Computed values

MnFe2Al (space group Fm-3m, No. 225), on the lattice of MnFe2Ga by PBEsol+SOC → DOS within ~0.2 eV of EF 1.761 states/eV per atom, maximum spin magnetic moment on a single atom 1.868 μB, maximum magnitude of the site-projected orbital moment 0.067 μB
Hf2Mn3Ir (space group R-3m, No. 166) by HSEsol (remark: not the ground state) → DOS within ~0.2 eV of EF 0.353 states/eV per atom, spin polarization near EF 8.09 %, maximum spin magnetic moment on a single atom 3.670 μB